Relaxed structures from a DFT study of a Si vacancy near the interface of ZrO2/SiO2 on Si(001)

They can include metastable forms and reference structures, such as a clean host or a free molecule. Learned potentials proposed many of the starting structures, and made any amorphous part.

A periodic cell (H4O130Si121Zr33, charge +1, net moment 1 μB), relaxed in r2SCAN:
288
Lattice="10.8885 0 0 0 10.8885 0 1.0815 -0.3679 38.1182" pbc="T T T"
O 2.884 2.672 0.187
Si 4.058 3.803 0.315
O 8.348 8.052 0.26
Si 9.48 9.219 0.313
Si 1.611 1.684 0.438
Si 2.023 6.996 0.404
Si 7.218 6.917 0.536
Si 4.129 9.333 0.47
Si 7.531 1.748 0.592
Si 9.204 3.525 0.649
Si 0.265 8.09 1.587
Si 2.841 -0.003 1.656
Si 5.696 2.721 1.69
Si 8.322 5.323 1.846
Si 3.045 5.404 1.752
Si 5.654 8.135 1.797
Si 8.495 10.855 1.755
Si 0.123 2.701 1.894
Si 4.296 1.316 3.02
Si 9.809 6.731 3.043
Si 1.553 9.467 3.048
Si 1.586 4.094 3.111
Si 7.058 9.511 3.097
Si 9.804 1.23 3.237
Si 6.947 4.029 3.212
Si 4.359 6.736 3.174
Si 5.651 -0.04 4.437
Si 2.953 2.675 4.423
Si 2.932 8.118 4.442
Si 8.428 8.1 4.42
Si 8.37 2.627 4.501
Si 0.24 5.421 4.49
Si 0.273 10.767 4.543
Si 5.661 5.396 4.584
Si 1.629 1.305 5.834
Si 9.756 4.022 5.826
Si 1.594 6.769 5.849
Si 4.311 9.469 5.818
Si 7.011 1.27 5.856
Si 4.275 4.008 5.863
Si 7.081 6.762 5.853
Si 9.76 9.422 5.857
Si 2.971 -0.054 7.207
Si 0.232 2.653 7.182
Si 5.668 2.655 7.196
Si 2.937 5.393 7.213
Si 8.416 5.378 7.22
Si 0.223 8.08 7.232
Si 5.686 8.109 7.197
Si 8.385 10.776 7.208
Si 9.745 1.284 8.538
Si 4.343 1.299 8.573
Si 1.567 4.037 8.56
Si 7.035 4.002 8.56
Si 4.337 6.731 8.571
Si 9.757 6.729 8.617
Si 7.056 9.407 8.613
Si 1.595 9.457 8.555
Si 5.719 -0.063 9.919
Si 8.387 2.635 9.92
Si 2.969 2.693 9.883
Si 5.704 5.361 9.947
Si 2.977 8.109 9.915
Si 11.08 10.788 9.894
Si 11.099 5.361 9.967
Si 8.374 8.011 10.045
Si 1.61 1.282 11.142
Si 7.051 1.283 11.333
Si 4.348 4.018 11.306
Si 9.705 3.994 11.308
Si 1.59 6.767 11.271
Si 4.39 9.454 11.258
Si 9.716 9.47 11.336
Si 7.054 6.556 11.473
Si 3.014 0.008 12.487
Si 11.12 2.574 12.492
Si 2.965 5.412 12.613
Si 11.106 8.111 12.643
Si 5.666 2.615 12.662
Si 5.742 8.106 12.686
Si 8.353 -0.081 12.769
Si 8.377 5.093 12.958
Si 1.564 3.986 13.776
Si 1.616 9.598 13.802
Si 4.312 1.269 14.023
Si 9.76 1.353 13.997
Si 9.759 6.741 14
Si 4.135 6.969 13.991
Si 7.012 9.432 14.216
Si 8.771 3.251 15.028
Si 2.664 2.496 15.157
Si 11.076 5.231 15.155
Si 0.537 0.212 15.256
Si 3.229 8.813 15.311
Si 5.121 10.359 15.335
Si 8.262 7.807 15.494
Si 5.561 6.176 15.592
O 1.598 1.371 15.692
O 9.962 4.13 15.734
O 7.05 6.683 15.804
H 1.007 5.835 16.227
O 7.839 2.712 16.267
O 3.069 3.345 16.486
O 11.173 10.25 16.631
H 5.403 -0.126 16.741
O 2.459 8.644 16.765
O 4.953 5.576 16.918
O 8.859 8.112 16.988
Si 1.248 9.366 17.618
Si 7.711 2.855 17.907
Si 2.506 3.393 18.015
O 6.287 3.628 18.043
O 9.988 5.94 17.953
O 0.972 3.954 18.051
Si 9.741 7.516 18.236
Si 5.159 4.735 18.31
O 11.182 8.248 18.274
O 9.115 3.521 18.402
O 2.625 1.908 18.605
Si 10.412 4.507 18.616
O 3.666 4.286 18.75
O 7.441 1.512 18.759
O 1.942 10.269 18.753
O 5.819 5.697 19.412
Si 2.03 0.776 19.584
O 8.945 7.751 19.644
O 11.422 1.284 19.948
O 6.604 10.173 19.933
Si 7.468 0.663 20.161
O 10.641 4.758 20.18
O 9.056 0.368 20.407
O 2.925 0.603 20.904
Si 6.358 5.281 20.899
Si 10.32 1.084 21.094
O 7.812 4.626 21.075
Si 9.182 8.066 21.235
Zr 5.967 8.908 21.315
O 6.981 1.345 21.544
O 5.294 4.204 21.513
O 10.405 8.998 21.502
O 6.363 6.748 21.596
O 3.273 5.808 21.724
O 10 2.483 21.904
Zr 9.704 4.53 21.863
O 4.133 8.291 21.945
O 7.856 8.7 22.035
O 9.311 6.678 22.114
O 2.851 3.196 22.199
O 1.538 7.708 22.208
Si 3.894 4.412 22.264
O 10.915 0.309 22.393
Si 3.014 7.227 22.442
O 5.333 10.384 22.582
Zr 3.153 1.075 22.826
O 11.293 4.874 23.175
Zr 0.658 9.258 23.15
O 2.539 10.002 23.333
Zr 7.577 6.722 23.412
Zr 6.579 0.958 23.509
O 4.888 2.033 23.64
O 1.571 1.844 23.767
O 3.848 4.639 23.914
O 6.462 5.085 23.905
Zr 10.404 1.571 24.044
O 8.39 2.061 24.01
O 8.852 4.934 23.984
O 3.339 7.248 24.107
O 5.883 7.695 24.145
Zr 1.836 3.87 24.208
Zr 4.428 9.265 24.191
O 11.461 7.878 24.737
Zr 10.421 6.069 24.815
O 10.641 10.643 24.828
O 8.738 7.525 24.865
O 6.249 10.238 24.887
O 3.713 0.365 25.127
Zr 7.509 3.681 25.125
Zr 5.023 5.994 25.083
O 10.975 3.142 25.315
O 1.381 5.515 25.538
O 6.588 1.742 25.587
Zr 4.544 2.255 25.812
O 2.703 3.056 25.955
O 5.585 4.068 26.033
Zr 2.134 7.355 26.11
O 3.725 8.804 26.103
O 6.713 6.307 26.428
O 3.752 6.072 26.624
O 8.595 9.809 26.597
O 9.782 6.039 26.697
Zr 6.798 -0.182 26.802
Zr 8.296 7.638 26.884
Zr 10.516 10.444 26.9
O 1.476 0.825 26.98
O 7.999 3.783 27.028
O 1.292 9.161 26.986
Zr 3.037 10.503 27.01
O 9.926 1.501 27.113
Zr 0.936 2.776 27.227
O 4.726 0.91 27.431
O 6.475 8.881 27.663
Zr 6.505 4.944 28.02
O 9.979 8.003 28.123
O 1.863 6.885 28.171
O 7.273 1.161 28.277
O 10.396 3.962 28.317
O 2.261 3.785 28.428
Zr 8.901 2.509 28.537
O 4.914 3.683 28.574
Zr 3.355 5.503 28.628
O 8.031 6.223 28.679
Zr 9.97 5.911 28.881
O 5.21 6.425 28.976
O 2.827 9.691 28.984
O 10.628 10.379 29.014
Zr 0.851 8.556 29.122
Zr 5.615 1.887 29.351
O 0.871 1.919 29.515
Zr 5.783 8.372 29.529
O 7.308 3.486 29.554
O 5.415 10.534 29.822
O 3.715 1.527 30.012
O 11.049 7.006 30.271
O 9.234 1.869 30.445
Zr 2.34 2.991 30.351
O 2.86 5.141 30.515
O 7.393 8.239 30.544
Zr 3.589 10.378 30.679
Zr 10.891 0.517 30.758
O 9.565 4.665 30.927
O 0.988 9.41 31.039
O 4.442 8.51 31.076
O 5.86 2.502 31.419
Zr 7.932 3.263 31.578
O 1.955 0.916 31.783
O 1.068 3.707 31.866
Si 7.709 8.438 32.118
O 3.543 3.42 32.218
Si 10.591 4.531 32.159
O 7.081 4.96 32.266
Zr 11.176 7.932 32.333
O 2.429 7.245 32.446
O 9.178 7.898 32.391
O 9.882 0.079 32.463
O 7.445 9.984 32.495
Zr 2.539 5.209 32.649
Si 4.846 2.618 32.694
O 7.835 1.731 32.837
O 11.235 5.862 32.796
O 3.185 9.869 32.889
O 6.525 7.611 32.953
Si 8.411 0.256 33.114
O 4.258 1.146 33.077
Si 2.743 0.513 33.17
O 4.747 5.964 33.169
Zr 4.084 7.998 33.175
O 9.79 3.623 33.283
Si 6.394 5.963 33.296
O 5.447 3.317 34.045
O 11.199 8.729 34.16
O 1.923 0.804 34.498
O 2.426 5.21 34.616
O 8.278 0.064 34.737
O 7.201 5.844 34.711
Si 10.002 3.447 34.936
O 3.414 7.619 35.033
O 11.525 2.895 35.301
O 3.501 2.536 35.545
O 8.815 2.505 35.466
O 9.65 4.912 35.513
O 9.259 7.465 35.469
Si 1.968 1.956 35.647
Si 5.129 2.786 35.569
Si 10.755 8.132 35.585
O 6.221 1.564 35.715
Si 8.492 6.053 35.687
Si 2.441 6.451 35.65
Si 7.834 1.238 35.754
O 11.826 6.977 35.955
O 5.455 3.772 36.837
O 10.807 9.2 36.843
O 1.884 1.243 37.107
O 2.875 5.86 37.107
O 7.867 5.97 37.19
O 8.174 0.761 37.256
H 10.775 3.593 37.445
H 5.871 9.541 37.387
O 4.132 7.83 38.109

A periodic cell (H4O130Si121Zr33, charge +2), relaxed in r2SCAN:
288
Lattice="10.8885 0 0 0 10.8885 0 1.0815 -0.3679 38.1182" pbc="T T T"
O 2.932 8.266 -0.002
O 2.781 2.749 0.218
Si 3.971 3.859 0.294
O 8.244 8.128 0.281
Si 9.398 9.271 0.282
Si 1.521 1.738 0.422
Si 1.935 7.036 0.379
Si 4.022 9.399 0.444
Si 7.136 6.966 0.508
Si 7.447 1.801 0.569
Si 9.107 3.591 0.625
Si 0.168 8.135 1.591
Si 2.744 0.059 1.661
Si 5.603 2.771 1.693
Si 8.405 0.024 1.75
Si 2.955 5.461 1.759
Si 5.553 8.194 1.772
Si 10.907 2.763 1.88
Si 8.226 5.38 1.852
Si 4.181 1.389 3.014
Si 9.697 6.798 3.039
Si 1.44 9.537 3.038
Si 1.472 4.161 3.091
Si 6.946 9.578 3.07
Si 9.693 1.306 3.226
Si 6.827 4.105 3.204
Si 4.25 6.816 3.16
Si 5.539 0.031 4.429
Si 2.826 2.744 4.427
Si 2.818 8.196 4.441
Si 8.304 8.171 4.424
Si 8.258 2.708 4.496
Si 11.013 5.487 4.488
Si 0.151 10.838 4.542
Si 5.532 5.468 4.587
Si 1.484 1.389 5.834
Si 6.88 1.367 5.831
Si 9.63 4.103 5.823
Si 1.465 6.853 5.835
Si 4.188 9.553 5.808
Si 4.122 4.097 5.861
Si 6.947 6.843 5.85
Si 9.628 9.507 5.853
Si 2.833 0.028 7.196
Si 8.247 -0.004 7.195
Si 5.531 2.748 7.18
Si 10.972 2.734 7.205
Si 2.772 5.476 7.223
Si 8.287 5.459 7.22
Si 5.55 8.194 7.201
Si 10.979 8.158 7.228
Si 4.197 1.396 8.541
Si 6.884 4.103 8.548
Si 1.45 9.549 8.543
Si 9.574 1.385 8.562
Si 1.383 4.137 8.592
Si 4.181 6.815 8.558
Si 9.623 6.813 8.615
Si 6.921 9.53 8.582
Si 5.562 0.043 9.893
Si 10.921 -0.019 9.889
Si 2.831 2.792 9.855
Si 5.555 5.466 9.931
Si 2.821 8.195 9.902
Si 8.184 2.734 9.956
Si 10.892 5.442 10.046
Si 8.251 8.15 9.99
Si 1.433 1.406 11.086
Si 4.239 9.56 11.219
Si 4.216 4.091 11.288
Si 1.448 6.862 11.279
Si 6.819 1.399 11.36
Si 9.391 4.117 11.42
Si 6.879 6.793 11.368
Si 9.58 9.549 11.355
Si 2.836 0.09 12.402
Si 10.943 2.692 12.447
Si 2.916 5.559 12.582
Si 8.118 -0.021 12.719
Si 10.976 8.178 12.694
Si 5.584 8.252 12.676
Si 5.468 2.739 12.753
Si 7.942 5.408 12.984
Si 1.45 4.123 13.645
Si 9.728 1.207 13.835
Si 1.687 9.546 13.792
Si 4.04 1.28 14.022
Si 9.614 6.778 14.04
Si 4.249 6.881 14.051
Si 6.913 9.523 14.249
Si 2.357 2.583 15.084
Si 11.033 5.286 15.144
Si 6.091 5.788 15.089
Si 0.481 0.089 15.15
Si 3.288 8.701 15.287
Si 4.996 10.423 15.326
Si 8.257 7.926 15.575
O 0.893 1.745 15.666
Si 9.99 2.448 15.712
O 7.024 6.884 15.847
O 10.212 4.032 15.901
H 1.048 5.978 16.091
O 2.922 3.323 16.38
O 5.491 4.972 16.357
O 11.276 10.262 16.605
H 5.243 -0.013 16.724
O 2.473 8.565 16.72
O 9.078 1.883 16.906
O 8.965 8.124 17.037
O 7.034 3.461 17.585
Si 1.35 9.368 17.604
Si 5.753 4.432 17.884
Si 2.804 3.393 17.997
O 10.23 5.972 18.027
Si 8.332 2.672 18.155
O 1.384 4.159 18.285
Si 9.858 7.537 18.287
O 11.259 8.34 18.343
O 4.259 4.005 18.399
O 2.792 1.904 18.578
O 9.574 3.546 18.733
O 2.124 10.292 18.659
Si 10.791 4.651 18.825
O 7.636 1.638 19.149
O 6.269 5.383 19.093
Si 2.203 0.763 19.557
O 9.049 7.731 19.684
O 0.694 1.248 19.91
O 6.753 10.142 20.01
Si 7.674 0.56 20.355
O 10.953 4.994 20.37
O 9.266 0.228 20.47
Si 6.503 5.191 20.707
O 3.085 0.554 20.874
Si 10.52 1.021 21.094
O 7.936 4.559 21.096
O 5.363 4.204 21.349
Si 9.261 8.014 21.281
Zr 6.034 8.839 21.333
O 6.439 6.681 21.363
O 10.441 8.981 21.605
O 3.318 5.753 21.687
O 7.233 1.183 21.759
O 10.14 2.421 21.88
Zr 9.819 4.475 21.878
O 4.191 8.23 21.901
O 2.985 3.123 22.139
O 9.407 6.616 22.132
O 7.909 8.597 22.073
Si 3.998 4.367 22.186
O 1.602 7.67 22.203
O 11.18 0.293 22.381
Si 3.076 7.171 22.417
O 5.4 10.324 22.631
Zr 3.275 1.029 22.817
O 11.392 4.813 23.206
Zr 0.76 9.217 23.179
Zr 7.633 6.623 23.335
O 2.653 9.952 23.343
Zr 6.671 0.833 23.643
O 4.996 1.968 23.677
O 1.718 1.827 23.796
O 3.956 4.587 23.846
O 6.541 5.008 23.881
Zr 10.528 1.541 24.025
O 8.941 4.845 23.951
O 5.935 7.607 24.031
O 8.508 1.992 24.083
O 3.397 7.189 24.088
Zr 1.958 3.838 24.214
Zr 4.488 9.195 24.201
Zr 10.483 6.015 24.802
O 8.753 7.419 24.828
O 11.516 7.826 24.751
O 10.714 10.611 24.814
Zr 5.091 5.93 25.05
O 6.3 10.115 24.969
Zr 7.598 3.612 25.111
O 3.791 0.318 25.158
O 11.068 3.084 25.315
O 6.673 1.658 25.649
O 1.441 5.463 25.553
Zr 4.615 2.201 25.846
O 2.795 3.036 25.977
O 5.666 4.012 26.005
Zr 2.194 7.299 26.115
O 3.78 8.74 26.111
O 6.739 6.276 26.413
O 3.818 6.005 26.607
O 8.656 9.752 26.596
O 9.827 5.988 26.68
Zr 6.858 -0.247 26.869
Zr 8.345 7.577 26.854
Zr 10.569 10.413 26.894
O 1.536 0.788 26.98
O 8.057 3.741 27.026
O 1.342 9.121 26.985
Zr 3.09 10.452 27.007
O 9.982 1.464 27.131
Zr 0.989 2.736 27.223
O 4.782 0.852 27.465
O 6.541 8.811 27.695
Zr 6.545 4.897 27.985
O 10.034 7.943 28.112
O 1.926 6.845 28.174
O 7.334 1.106 28.327
O 10.449 3.927 28.321
O 2.304 3.733 28.442
Zr 8.952 2.478 28.544
O 4.958 3.619 28.525
Zr 3.401 5.449 28.616
O 8.068 6.179 28.652
Zr 10.005 5.874 28.872
O 5.251 6.363 28.982
O 2.861 9.648 28.991
O 10.66 10.335 29.008
Zr 0.889 8.517 29.116
Zr 5.651 1.849 29.35
O 0.894 1.873 29.518
O 7.334 3.448 29.55
Zr 5.813 8.306 29.538
O 5.449 10.482 29.829
O 3.752 1.494 30.028
O 11.082 6.973 30.275
Zr 2.357 2.946 30.359
O 9.267 1.851 30.462
O 2.898 5.102 30.515
O 7.42 8.187 30.558
Zr 3.626 10.344 30.673
Zr 10.908 0.479 30.756
O 9.569 4.651 30.914
O 1 9.381 31.04
O 4.464 8.466 31.086
O 5.867 2.494 31.423
Zr 7.941 3.242 31.566
O 1.971 0.893 31.782
O 1.069 3.69 31.855
Si 10.594 4.516 32.143
Si 7.72 8.405 32.129
O 3.531 3.386 32.236
O 7.087 4.939 32.262
Zr 11.181 7.906 32.315
O 2.43 7.227 32.446
O 9.185 7.862 32.417
O 9.889 0.052 32.469
O 7.453 9.953 32.501
Zr 2.539 5.19 32.63
Si 4.85 2.601 32.691
O 7.837 1.709 32.835
O 11.238 5.84 32.796
O 3.207 9.852 32.894
O 6.525 7.587 32.96
Si 8.416 0.235 33.107
O 4.274 1.133 33.105
Si 2.758 0.495 33.167
O 4.741 5.939 33.163
Zr 4.091 7.977 33.162
O 9.779 3.616 33.27
Si 6.387 5.937 33.283
O 5.437 3.323 34.042
O 11.2 8.724 34.15
O 1.921 0.795 34.489
O 2.408 5.201 34.613
O 8.261 0.06 34.74
O 7.184 5.821 34.709
Si 9.979 3.447 34.915
O 3.409 7.61 35.037
O 11.497 2.893 35.294
O 8.79 2.512 35.462
O 9.634 4.91 35.508
O 9.242 7.464 35.47
Si 1.941 1.958 35.618
O 3.476 2.536 35.555
Si 5.1 2.794 35.553
Si 2.42 6.452 35.627
Si 10.74 8.133 35.562
Si 7.804 1.246 35.729
O 6.192 1.577 35.721
Si 8.476 6.05 35.665
O 11.812 6.992 35.969
O 5.405 3.788 36.83
O 10.759 9.215 36.824
O 1.828 1.26 37.093
O 2.838 5.866 37.106
O 8.123 0.782 37.249
O 7.839 5.984 37.174
H 10.691 3.677 37.433
H 5.747 9.61 37.355

A periodic cell (H4O130Si121Zr33, charge +2), relaxed in r2SCAN:
288
Lattice="10.8885 0 0 0 10.8885 0 1.0815 -0.3679 38.1182" pbc="T T T"
O 2.877 2.684 0.214
Si 4.056 3.808 0.292
O 8.347 8.061 0.283
Si 9.48 9.224 0.287
Si 1.603 1.692 0.421
Si 2.026 7 0.375
Si 7.218 6.92 0.516
Si 4.135 9.344 0.451
Si 7.535 1.759 0.566
Si 9.211 3.538 0.628
Si 0.269 8.097 1.59
Si 2.845 0.005 1.655
Si 5.696 2.729 1.692
Si 8.328 5.327 1.844
Si 3.044 5.412 1.755
Si 5.655 8.144 1.792
Si 8.493 10.866 1.753
Si 0.116 2.71 1.896
Si 4.299 1.323 3.01
Si 9.811 6.736 3.032
Si 1.555 9.476 3.041
Si 1.588 4.098 3.1
Si 7.062 9.515 3.084
Si 9.802 1.237 3.234
Si 6.951 4.036 3.207
Si 4.36 6.746 3.164
Si 5.654 -0.034 4.436
Si 2.955 2.682 4.431
Si 2.932 8.128 4.448
Si 8.431 8.107 4.423
Si 8.368 2.636 4.508
Si 0.236 5.423 4.494
Si 0.274 10.776 4.547
Si 5.66 5.407 4.587
Si 1.634 1.309 5.834
Si 9.76 4.024 5.826
Si 1.599 6.768 5.844
Si 4.316 9.476 5.815
Si 7.017 1.269 5.854
Si 4.283 4.013 5.863
Si 7.086 6.767 5.85
Si 9.767 9.424 5.855
Si 2.978 -0.049 7.216
Si 0.237 2.657 7.191
Si 5.673 2.657 7.202
Si 2.938 5.396 7.225
Si 8.417 5.382 7.225
Si 0.228 8.081 7.237
Si 5.689 8.117 7.205
Si 8.391 10.777 7.211
Si 9.754 1.28 8.537
Si 4.351 1.304 8.579
Si 1.573 4.037 8.568
Si 7.043 4.001 8.561
Si 4.344 6.734 8.572
Si 9.763 6.727 8.617
Si 7.062 9.412 8.618
Si 1.606 9.455 8.555
Si 5.726 -0.056 9.933
Si 8.39 2.622 9.922
Si 2.983 2.7 9.897
Si 5.708 5.36 9.949
Si 2.98 8.109 9.926
Si 11.09 10.787 9.898
Si 11.096 5.361 9.979
Si 8.38 8.011 10.048
Si 1.629 1.277 11.142
Si 4.368 4.02 11.322
Si 9.709 3.975 11.306
Si 1.591 6.765 11.276
Si 4.403 9.448 11.263
Si 9.722 9.469 11.335
Si 7.041 1.305 11.357
Si 7.066 6.548 11.469
Si 3.037 0.013 12.496
Si 11.135 2.566 12.493
Si 2.972 5.413 12.613
Si 5.741 2.706 12.718
Si 5.752 8.096 12.692
Si 11.101 8.103 12.65
Si 8.353 -0.084 12.771
Si 8.356 5.035 12.959
Si 1.574 3.985 13.775
Si 1.622 9.596 13.793
Si 4.351 1.297 14.011
Si 9.775 1.341 13.989
Si 9.74 6.716 13.987
Si 4.136 6.97 13.994
Si 7.017 9.424 14.22
Si 8.793 3.224 15.042
Si 2.683 2.495 15.156
Si 11.078 5.224 15.151
Si 0.551 0.205 15.255
Si 3.23 8.818 15.308
Si 5.125 10.37 15.327
Si 8.256 7.783 15.494
Si 5.548 6.16 15.597
O 1.617 1.363 15.67
O 9.974 4.119 15.733
O 7.047 6.649 15.776
H 1.001 5.856 16.213
O 7.852 2.686 16.262
O 3.072 3.346 16.483
O 11.179 10.246 16.623
H 5.415 -0.129 16.736
O 2.461 8.642 16.755
O 4.936 5.58 16.924
O 8.851 8.092 16.981
Si 1.248 9.358 17.618
Si 7.711 2.846 17.906
O 9.989 5.927 17.939
Si 2.505 3.383 18.015
O 6.289 3.628 18.007
O 0.972 3.948 18.039
Si 9.739 7.501 18.234
Si 5.158 4.725 18.312
O 11.179 8.236 18.256
O 9.116 3.513 18.392
O 2.621 1.893 18.587
Si 10.413 4.499 18.614
O 1.942 10.258 18.749
O 7.43 1.508 18.755
O 3.668 4.269 18.751
O 5.825 5.683 19.407
Si 2.03 0.768 19.581
O 8.943 7.739 19.636
O 11.422 1.277 19.938
O 6.603 10.164 19.922
Si 7.465 0.653 20.156
O 10.643 4.753 20.174
O 9.055 0.363 20.389
O 2.928 0.598 20.895
Si 6.36 5.271 20.899
Si 10.317 1.077 21.084
O 7.813 4.616 21.067
Si 9.182 8.059 21.228
Zr 5.966 8.902 21.31
O 6.982 1.335 21.538
O 5.295 4.194 21.507
O 10.408 8.991 21.483
O 6.364 6.74 21.589
O 3.275 5.8 21.715
O 9.999 2.477 21.893
Zr 9.703 4.523 21.86
O 4.132 8.284 21.938
O 7.857 8.695 22.026
O 9.31 6.671 22.107
O 2.849 3.189 22.191
O 1.537 7.7 22.197
Si 3.894 4.404 22.258
O 10.909 0.301 22.382
Si 3.013 7.219 22.433
O 5.332 10.378 22.575
Zr 3.152 1.069 22.821
Zr 0.656 9.25 23.137
O 11.292 4.87 23.167
O 2.536 9.995 23.322
Zr 7.576 6.718 23.407
Zr 6.578 0.951 23.503
O 4.887 2.027 23.633
O 1.567 1.838 23.758
O 3.847 4.63 23.908
O 6.461 5.08 23.898
Zr 10.401 1.564 24.033
O 8.387 2.058 24.001
O 8.851 4.929 23.975
O 3.336 7.24 24.099
O 5.881 7.689 24.138
Zr 1.834 3.864 24.199
Zr 4.426 9.257 24.181
O 11.459 7.871 24.726
Zr 10.42 6.063 24.807
O 10.638 10.637 24.818
O 8.737 7.52 24.858
O 6.244 10.232 24.88
O 3.708 0.362 25.116
Zr 7.508 3.676 25.117
Zr 5.021 5.988 25.074
O 10.971 3.138 25.305
O 1.379 5.508 25.531
O 6.586 1.736 25.58
Zr 4.542 2.253 25.8
O 2.699 3.051 25.947
O 5.583 4.064 26.028
Zr 2.131 7.351 26.098
O 3.722 8.8 26.093
O 6.711 6.302 26.421
O 3.75 6.068 26.618
O 8.591 9.805 26.588
O 9.779 6.032 26.69
Zr 6.795 -0.187 26.792
Zr 8.293 7.634 26.873
Zr 10.512 10.441 26.887
O 1.471 0.822 26.974
O 7.995 3.778 27.023
O 1.288 9.157 26.975
Zr 3.034 10.501 26.994
O 9.922 1.498 27.103
Zr 0.931 2.773 27.212
O 4.72 0.908 27.422
O 6.474 8.874 27.654
Zr 6.501 4.941 28.011
O 9.976 7.998 28.112
O 1.854 6.878 28.162
O 7.269 1.155 28.27
O 10.392 3.955 28.312
O 2.256 3.781 28.421
Zr 8.896 2.504 28.524
O 4.907 3.679 28.57
Zr 3.35 5.5 28.615
O 8.028 6.217 28.673
Zr 9.967 5.907 28.865
O 5.204 6.421 28.97
O 2.823 9.682 28.97
O 10.625 10.374 29.006
Zr 0.848 8.553 29.106
Zr 5.609 1.882 29.335
O 0.866 1.914 29.513
O 7.302 3.479 29.547
Zr 5.782 8.367 29.517
O 5.405 10.524 29.809
O 3.712 1.52 30.009
Zr 2.337 2.986 30.338
O 11.041 7.007 30.267
O 9.226 1.862 30.439
O 2.852 5.141 30.509
O 7.393 8.24 30.537
Zr 10.886 0.513 30.745
Zr 3.579 10.37 30.662
O 9.559 4.655 30.924
O 0.992 9.407 31.028
O 4.44 8.503 31.071
O 5.86 2.488 31.414
Zr 7.928 3.254 31.561
O 1.953 0.912 31.78
O 1.068 3.703 31.861
Si 7.706 8.438 32.109
O 3.543 3.42 32.208
Si 10.59 4.526 32.15
O 7.08 4.951 32.263
Zr 11.171 7.925 32.305
O 2.425 7.244 32.44
O 9.174 7.899 32.394
O 9.881 0.072 32.458
O 7.438 9.983 32.495
Zr 2.536 5.207 32.628
Si 4.843 2.614 32.681
O 7.838 1.734 32.846
O 11.232 5.859 32.788
O 6.523 7.608 32.944
O 3.189 9.868 32.888
Si 8.411 0.254 33.103
O 4.254 1.152 33.093
Si 2.742 0.51 33.162
O 4.744 5.961 33.163
Zr 4.085 7.997 33.152
O 9.795 3.62 33.284
Si 6.39 5.96 33.282
O 5.444 3.32 34.035
O 11.208 8.722 34.148
O 1.923 0.802 34.495
O 2.419 5.204 34.608
O 8.281 0.061 34.734
O 7.199 5.845 34.705
Si 10.003 3.448 34.926
O 3.417 7.62 35.029
O 11.522 2.897 35.311
O 8.821 2.507 35.479
Si 5.127 2.786 35.549
O 9.649 4.91 35.517
O 9.262 7.465 35.475
Si 1.966 1.958 35.631
O 3.501 2.536 35.56
Si 2.442 6.452 35.626
Si 10.763 8.126 35.563
Si 7.833 1.241 35.736
O 6.221 1.57 35.717
Si 8.492 6.052 35.667
O 11.832 6.982 35.969
O 5.451 3.773 36.828
O 10.805 9.202 36.83
O 1.878 1.249 37.104
O 2.88 5.859 37.094
O 7.868 5.974 37.181
O 8.162 0.762 37.25
H 10.804 3.621 37.439
H 5.872 9.551 37.367
O 4.134 7.838 38.114
